First-principles data

According to DFT (PBEsol), a (10-10)-oriented surface of Au1 In1 Sc1 (space group #189) (11.0 Å slab) (remark: doubtful) has a near-Fermi-level density of states (DOS, window half-width ≈ 0.2 eV) of 0.695 states/eV per atom.
At the r2SCAN+SOC level, a (0001)-oriented surface of In2 Te1 (space group #164) (11.0 Å slab) shows a near-Fermi-level density of states (DOS, window half-width ≈ 0.2 eV) of 0.398 states/eV per atom.
According to r2SCAN meta-GGA, a (110)-oriented surface of Al1 Co2 Mo1 (space group #225) (4.1 Å slab) (remark: doubtful) has a near-Fermi-level density of states (DOS, window half-width ≈ 0.2 eV) of 0.552 states/eV per atom.
At the HSE06 hybrid DFT level, a (100) thin film of Ag1 Rh2 Sn2 (thickness t ≈ 11 Å (ordered-cell indices), Co substitution at the outermost Rh sites) shows a near-Fermi-level density of states (DOS, window half-width ≈ 0.2 eV) of 0.260 states/eV per atom, a spin polarisation in the vicinity of the Fermi level of -11.04 % and a maximum site-projected spin moment of 1.918 μB.
According to BEEF-vdW, a (110)-oriented surface of Mo2 Si6 Ta1 (space group #12) (8.5 Å slab) has a near-Fermi-level density of states (DOS, window half-width ≈ 0.2 eV) of 0.458 states/eV per atom.
According to DFT (PBEsol), the (110) surface of ScTiPd2 (space group P4/mmm) (6.7 Å film) has a near-Fermi-level density of states (DOS, window half-width ≈ 0.2 eV) of 0.924 states/eV per atom.
According to r2SCAN meta-GGA, a (010) thin film of Ni1 Pt5 (thickness ≈ 12 Å, Cu substituted for the outermost Pt) (remark: doubtful) has a near-Fermi-level density of states (DOS, window half-width ≈ 0.2 eV) of 0.885 states/eV per atom.
According to rMS-RPBEl, a (100)-oriented surface of Al1 Ba1 Sn1 Zn2 (space group #107) (4.6 Å slab) has a near-Fermi-level density of states (DOS, window half-width ≈ 0.2 eV) of 0.501 states/eV per atom.
At the HSE06 hybrid DFT level, the (10-10) surface of AuAg5 (space group P-62m) (4.3 Å film) (remark: doubtful) shows a near-Fermi-level density of states (DOS, window half-width ≈ 0.2 eV) of 0.296 states/eV per atom.
At the r2SCAN meta-GGA level, a (110)-oriented surface of Fe3 Mn2 Ni2 Pd3 (space group #99) (3.8 Å slab) (remark: not the ground state) shows a near-Fermi-level density of states (DOS, window half-width ≈ 0.2 eV) of 0.579 states/eV per atom, a spin polarisation in the vicinity of the Fermi level of -58.81 % and a maximum site-projected spin moment of 4.468 μB.
At the DFT-LDA level, Pd5Te (space group Cmmm) shows a near-Fermi-level density of states (DOS, window half-width ≈ 0.2 eV) of 0.727 states/eV per atom.
According to r2SCAN meta-GGA, Al1 Ca1 Mg1 Zn2 (space group #119) has a near-Fermi-level density of states (DOS, window half-width ≈ 0.2 eV) of 0.478 states/eV per atom.
At the WC level, a (001) thin film of In1 Mg3 Pd1 (thickness t ≈ 9 Å (ordered-cell indices), Tl substitution at the outermost In sites) (remark: doubtful) shows a near-Fermi-level density of states (DOS, window half-width ≈ 0.2 eV) of 0.539 states/eV per atom.
At the r2SCAN+SOC level, a (100)-oriented surface of Au1 Cu1 Pt1 Ti1 (space group #119) (5.8 Å slab) shows a near-Fermi-level density of states (DOS, window half-width ≈ 0.2 eV) of 0.929 states/eV per atom.
According to r2SCAN meta-GGA, the (0001) surface of 9R Li (space group R-3m) (7.4 Å film) has a near-Fermi-level density of states (DOS, window half-width ≈ 0.2 eV) of 0.493 states/eV per atom.
According to DFT (PBEsol), a (110)-oriented surface of Ag1 Ca3 In2 (space group #123) (5.2 Å slab) (remark: doubtful) has a near-Fermi-level density of states (DOS, window half-width ≈ 0.2 eV) of 0.624 states/eV per atom.